First-principles data

## Rb3Pb3BiO6 in R3
DFT-r2SCAN results
computed band gap: 2.42 eV

## Na3WN3 in Cc
DFT-r2SCAN results
computed least direct gap: 2.18 eV

## Li7BeB in P-6m2
DFT-r2SCAN results
volume: 17.9 Å³ per atom

## AlZr2SiTe2 in P-4m2
DFT-r2SCAN results
phonon-limited resistivity at 300 K along the best direction: 20.16 μΩ cm
ratio of the highest to the lowest resistivity by direction: 4.45
phonon-limited resistivity at 77 K by Ziman's formula in r2SCAN: 3.69 μΩ cm
rise of the phonon-limited resistivity with temperature at 300 K in r2SCAN: 0.38 % per K
Drude lifetime of the electrons at 300 K in r2SCAN: 19.2 fs
plasma energy in r2SCAN: 3.06 eV

## MgPdAl in P4/nmm
DFT-r2SCAN results
volume: 18.4 Å³ per atom

## Rb2U2O7 in C2/m
DFT-r2SCAN results
net magnetic moment: 0.00 μB per atom

## RhAsS in Pca21
DFT-r2SCAN results
electronic permittivity: 16.35
lowest optical vibration at Γ: 146 cm⁻¹
highest vibration at Γ, with the longitudinal shift: 386 cm⁻¹
polar coupling factor 1/ε∞ − 1/ε0: 0.0102

## Li2Br3O2(ClO2) in P1, gap: HSE06, wavelength: 589, thickness: 500
r2SCAN+rVV10 with independent particles and HSE06's gap, at 589 nm results
refractive index at 589 nm, if that lies below the direct gap: 1.91
birefringence at 589 nm, if that lies below the direct gap: 0.754

## SrRhBi3 in I4mm
DFT-r2SCAN results
highest vibration at Γ, without the longitudinal shift: 164 cm⁻¹
lowest optical vibration: 43 cm⁻¹
frequency of Sr in step with its own copies: 63 cm⁻¹

## LiBaAs in P-6m2
r2SCAN+rVV10 results
density: 4.53 g/cm³
energy above competing phases: 44 meV/atom
cohesive energy: 3.45 eV/atom

## B2 ScCd in Pm-3m
isotropic Eliashberg theory in PBEsol results
superconducting temperature by isotropic Eliashberg theory: 0.0 K

## RbPd5TlTe2 in P4/mmm
DFT-r2SCAN results
resistivity at 300 K: 35.4 μΩ cm

## Ho3GaC in Pm-3m, at: R
PBEsol, harmonic results
lowest optical phonon at Γ (negative if imaginary) by PBEsol: 59 cm⁻¹
highest phonon at Γ without the LO shift by PBEsol: 288 cm⁻¹
lowest phonon among the waves that double the cell (negative if imaginary) by PBEsol: -30 cm⁻¹
most imaginary phonon (negative, or 0 if there is none) by PBEsol: -30 cm⁻¹
top of the phonon spectrum by PBEsol: 538 cm⁻¹
lowest phonon at R (negative if imaginary) by PBEsol: -30 cm⁻¹

## Cs2AgGaCl6 in Fm-3m
an optimally tuned hybrid (PBE-based) results
tuned share of exact exchange at short range: 40.7 %
spread of the Wannier function that it's tuned on: 1.68 Å²

## AgSb2Se3Cl in P21/m
r2SCAN+rVV10 results
net magnetic moment: 0.00 μB per atom

## PdS in P42/mmc
DFT-r2SCAN results
formation energy: -0.46 eV per atom
measured: PdS (P42/m): formation enthalpy = -75 kJ/mol

## Cs2TlBi in Fm-3m
DFT-HSE06 results
computed band gap: 0.44 eV

## LiMnSb in F-43m
DFT-r2SCAN results
largest atomic moment: 4.31 μB
magnetisation: 0.00 T
lead of parallel spins over the best other order: -124 meV per magnetic atom

## Zr5Ir3N in P63/mcm
time-dependent LDA results
main peak of electron energy loss by TDDFT: 21.3 eV

## BaMg4Si2 in Cmmm
r2SCAN+rVV10, for the best-conducting or the mean polarisation results
remark: above a zero of ε1 at 1.63 eV that is too damped to count
energy of the lowest plasmon for the best-conducting or the mean polarisation: 11.93 eV

## CsZnAs in Cmce
r2SCAN+rVV10 results
energy above competing phases: 6 meV/atom

## half-Heusler ScPtSb in F-43m
r2SCAN+rVV10 with independent particles and r2SCAN+rVV10's gap results
electronic permittivity by independent particles: 15.99
spread of the onset of absorption between polarisations: 0.00 eV

## Zr4PtCu in I422
DFT-r2SCAN results
volume: 19.6 Å³ per atom

## ordered K0.75Li0.25I in R3m
DFT-HSE06 results
computed band gap: 5.00 eV

## BaBi2 in Cmcm
r2SCAN+rVV10 results
volume: 36.7 Å³ per atom

## TlFeS2 in C2/m
DFT-r2SCAN results
hole mass in the heaviest direction: 8.03 mₑ
holes' distance to the next band at their edge: 0.26 eV
electrons' least distance to the next band, among the states near their edge: 0.00 eV
holes' least distance to the next band, among the states near their edge: 0.06 eV

## NaScTe2 in I41/amd
DFT-r2SCAN results
formation energy: -1.33 eV per atom

## Sn3Te2I2 in R-3m
r2SCAN+rVV10 results
net magnetic moment: 0.00 μB per atom

## KBeSb in P63/mmc
DFT-PBEsol results
formation energy: -0.23 eV per atom

## AgScSe2 in R-3m
r2SCAN+rVV10 results
remark: without LO-TO splitting
highest zone-center phonon frequency: 255 cm⁻¹

## RaBeCl4 in I41/a
r2SCAN+rVV10 results
formation energy: -2.33 eV per atom

## NaCdSb in F-43m
DFT-r2SCAN results
width of the hyperbolic range of photon energy: 0.00 eV
chroma C*: 4
lightness L*: 69
redness a*: 3
yellowness b*: 1
share of sunlight that a flat surface absorbs: 59 %